Simulation summary

1. tetragonal cadmium diarsenide (I4_122): mBJ computed largest Eg near the Fermi energy 0.906 eV, computed energy gap between occupied and unoccupied states 0.906 eV [experiment: band gap 1.0 eV (tetragonal)]
2. c-boron nitride, (110) face, 6.4 Å film: non-SCC DFTB+LJ (tight binding) computed Eg 3.69 eV [experiment: bulk BN (zincblende, F-43m): band gap 6.4 eV (300 K)]
3. rock-salt gallium nitride (Fm-3m): GW (G₀W₀@PBE) computed Eg 1.53 eV [experiment: GaN (P63mc): band gap 3.3 eV (0 K, direct)]
4. tetragonal ordered Cd0.2Hg0.8Se (I-4m2), (100) face, 4.4 Å film: AM05 EA 3.98 eV